First-principles data

Calculations on LaGe2TaO8 (I-4m2) with MACE-MPA-0 (machine-learned potential) yield a compression modulus of 170 GPa.
With PBE, we obtain for Sc2AlN3(001) (Immm, orthorhombic) (film 13.9 angstroms in thickness) an average distance from each atom to its closest neighbor of 2.107 Å, a height difference between the highest and lowest nuclei in the film of 12.08 Å and a separation of the closest pair of atoms of 1.978 Å.
Calculations on Ge5Si3 (Cm, monoclinic) with PBEsol yield a length of lattice vector a of 13.10 Å, a b-axis length of 3.951 Å and a unit cell dimension c of 6.842 Å.
With LAK, we obtain for Bi substituting for Zn (6-fold site) in Zn2Sn3O8 (P63mc) (1 in 4) (remark: doubtful: it includes the strain energy of another functional's geometry) a substitutional energy of 2.56 eV.